Compound, System, Theory, Ni 3d share of the extra electron's orbital in the fragmented anion [%], Cl 3p share of the extra electron's orbital in the fragmented anion [%], Root-mean-square radius of the extra electron's orbital in the fragmented anion [Å]
gaseous NiCl2(NCMe), name: (acetonitrile)dichloronickel, ωB97M-V//ωB97X-D3(BJ), 88, 11, 1.1